Simulation summary

Crystal  Theory  Remark  Log10 of the desorption rate constant in s⁻¹ (200 °C)  Log10 of the desorption rate constant in s⁻¹ (300 °C)  Log10 of the desorption rate constant in s⁻¹ (400 °C)
Al(CH3)F2 adsorbed on Mo(321)  detailed balance with unit sticking on RPBE//rev-vdW-DF2  the same calculation in rev-vdW-DF2 missed its lab check on binding energies  1.2  4.0  5.9